Computed values

IrFe3 in Immm, orthorhombic
functional: DFT-PBEsol
energy of formation: 0.00 eV per atom